At the r²SCAN level, the Cs3NpO4(OH)2·3H2O(11-1) surface (space group C2/c) (terminated by 2 H, with O (out of CsO2), H, 2 Cs, CsO (out of CsO2), O, OH, O3H, H, H and H beneath, from the bulk band edges) shows an IP of 4.60 eV. According to HSE06, the LaSiBO5 stillwellite(10-10) surface (space group P31) (O-terminated, with O, LaSi (out of LaSiO) and O beneath, from the bulk band edges) has an IP of 8.29 eV. At the r²SCAN level, the (11-1) surface of AgGaSeS (space group Cc) (ending in Se over Ga, from the bulk band edges) shows an IP of 5.80 eV. According to r²SCAN, the Ag1 Mn1 O8 P2(001) surface (space group C2/m) (terminated by a half layer of Ag, with O beneath, from the bulk band edges) has an IP of 6.50 eV. At the r²SCAN level, the wurtzite MnSe(11-20) surface (MnSe-terminated, with MnSe beneath, from the bulk band edges) shows an IP of 6.01 eV. At the r²SCAN level, the Ag1 O8 Pd1 S2(100) surface (space group C2/m) (O-terminated, with O and S beneath, from the bulk band edges) shows an IP of 7.89 eV. At the r²SCAN level, the Cs2 N12 Zn1(100) surface (space group Pca21) (Cs-terminated, with 3 N beneath, from the bulk band edges) shows an IP of 4.64 eV. According to HSE06, the Cr1 S3 Sc1(0001) surface (space group R-3) (Cr-terminated, with 3 S beneath, from the bulk band edges) has an IP of 7.74 eV. According to HSE06, the (101) surface of K2NaFeO3 (space group Cmme) (ending in KFe over 2 O, from the bulk band edges) has an IP of 4.20 eV. At the r²SCAN level, the In2 P4 Sn1 Zn1(110) surface (space group I-42m) (P-terminated, with 2 In beneath, from the bulk band edges) shows an IP of 5.27 eV. At the HSE06 level, the Ba1 F6 Se1(11-20) surface (space group R-3m) (terminated by 2 F, with BaSeF2 beneath, from the bulk band edges) shows an IP of 7.50 eV. At the r²SCAN level, the rock-salt TmN(110) surface (TmN-terminated, with TmN beneath, from the bulk band edges) (remark: 4f levels left out) shows an IP of 3.33 eV. According to HSE06, the Ca1 N1 O2 Ta1(100) surface (space group Pmc21) (CaO-terminated, with N beneath, from the bulk band edges) has an IP of 3.49 eV. At the HSE06 level, the stannite Cu2ZnGeS4(101) surface (terminated by a half layer of Zn, with S beneath, from the bulk band edges) shows an IP of 5.63 eV. At the HSE06 level, the (3-10) surface of Nd4PdO7 (space group P-1) (ending in O over O, Nd3Pd2O5 (out of Nd6Pd2O10), Nd, O and O, from the bulk band edges) (remark: 4f levels left out) shows an IP of 5.36 eV. According to r2SCAN+rVV10, the (001) surface of UH12C8O6 (space group P-1) (ending in half a plane of U over O, from the bulk band edges) has an IP of 5.75 eV. At the HSE06 level, the C18H12Dy2O14(110) surface (space group P-1) (terminated by H (out of HO), with O (out of HO), a half layer of H, H (out of HO), O (out of HO) and 2 C beneath, from the bulk band edges) (remark: 4f levels left out) shows an IP of 7.68 eV. According to r²SCAN, the Ca2 S4 Zr1(010) surface (space group Pbam) (S-terminated, with Zr beneath, from the bulk band edges) has an IP of 6.22 eV. At the HSE06 level, the (10-10) surface of Ba3ZnRu2O9 (space group P63/mmc) (ending in half a plane of Ba2Zn2 over O, from the bulk band edges) shows an IP of 5.22 eV. According to HSE06, the (02-1) surface of CuZn3InS5 (space group P1) (ending in CuZn3InS5 over S, from the bulk band edges) has an IP of 6.06 eV. According to r2SCAN+U, the Ba6 Mn5 O16(001) surface (space group Cmce) (terminated by a half layer of O, with Mn beneath, from the bulk band edges) has an IP of 5.83 eV. At the r²SCAN level, the Mg1 S3 Zn2(100) surface (space group Cmc21) (ZnS-terminated, with MgS beneath, from the bulk band edges) shows an IP of 6.66 eV. According to HSE06, the (101) surface of La2S3 (space group Pnma) (ending in La (out of LaS) over S (out of LaS) and S, from the bulk band edges) has an IP of 5.02 eV. According to r2SCAN+rVV10, the K2 Nd1 P2 S7(10-3) surface (space group P21/c) (terminated by a half layer of S, with a half layer of K4S8, a half layer of S and P beneath, from the bulk band edges) (remark: 4f levels left out) has an IP of 5.73 eV. At the HSE06 level, the Ba1 Cr1 F5(010) surface (space group P212121) (terminated by a half layer of F, with BaCrF, F, a half layer of F and F beneath, from the bulk band edges) shows an IP of 8.26 eV. At the HSE06 level, the Al2 As1 Sb1(100) surface (space group P-4m2) (AlAs-terminated, with AlSb beneath, from the bulk band edges) shows an IP of 5.24 eV. According to HSE06, the Ag2 Se4 Sn3(001) surface (space group C2/m) (Ag-terminated, with Se beneath, from the bulk band edges) has an IP of 5.12 eV. At the r2SCAN+rVV10 level, the (010) surface of Ag2TeSeS2 (space group Cc) (ending in S over Ag, from the bulk band edges) shows an IP of 5.63 eV. At the HSE06 level, the Hg1 Mg3 Se4(100) surface (space group P-43m) (terminated by Mg (out of MgHg), with 2 Se beneath, from the bulk band edges) shows an IP of 6.15 eV. At the HSE06 level, the Ba1 O2 Se2 Sr1 Zn2(10-10) surface (space group P3m1) (terminated by a half layer of Zn2O2, with BaSe beneath, from the bulk band edges) shows an IP of 5.25 eV. According to r2SCAN+rVV10, the C1 O3 Tl2(100) surface (space group C2/m) (Tl-terminated, with Tl and CO3 beneath, from the bulk band edges) has an IP of 5.38 eV. At the r²SCAN level, the (001) surface of Gd2HfO5 (space group Cmcm) (ending in Gd over O, from the bulk band edges) shows an IP of 4.06 eV.